Computed values

Crystal; Symmetry; Case; Theory; Remark; Result
LiNbO3; R3c; (10-10) surface, LiNbO3-type structure, 13.3 Å slab, relaxed in the 1×1 cell, cut between atomic planes 1.13 Å apart, with O outermost on both sides, on one of the slab's two faces, for the Nb atom 1.24 Å below the outermost atom; r2SCAN meta-GGA; "a lower magnetic state may have been missed; a lower structure may be missing; may depend on the slab's thickness"; "outward relaxation relative to the bulk-terminated position -0.18 Å; in-plane displacement from the bulk position 0.12 Å; Bader charge 2.65 e; minimum Nb-O distance 1.764 Å"
amorphous In-Ga-Zn oxide (In:Ga:Zn = 2:1:2); -; "O atom (bonded to 1 In, 1 Ga and 2 Zn; 2.99 Å from the defect) at an O vacancy holding two H (charge 0; as two H on metals; the missing O was bonded to 2 In and 1 Zn; nearest metals Zn at 2.0 Å, In at 2.1 Å, Zn at 2.9 Å, In at 3.1 Å and Zn at 3.4 Å)"; LAK on r2SCAN geometries; "such values missed their lab check; a learned potential made the glass; includes a lasting rearrangement of the glass"; ¹⁷O QCC (C_Q) -1.13 MHz